Calculated properties

r2SCAN on HSE06 geometries predicts that H_{i}-H_{i} in ferroelectric orthorhombic HfO2 (charge +1, spin 1/2, about C1 symmetry, nucleus: Hf with 7 O at 2.13 to 2.21 Å and 1 H at 2.45 Å, 2.59 Å from the atom with the most spin) (remark: this charge is never the stable one; the electron may be partly the host's own) has an atomic spin population (Voronoi partitioning) of 0.196 electrons. r2SCAN on HSE06 geometries gives V_{Si}-Sb_{Si} in Si (charge -2, spin 1/2, about D3d symmetry, nucleus: Si with 4 Si at 2.34 to 2.37 Å, 2.34 Å from the atom with the most spin, mean of 12 alike) (remark: probably depends on the cell's size; sensitive to the k-mesh) an atomic spin population (Voronoi partitioning) of 0.003 electrons.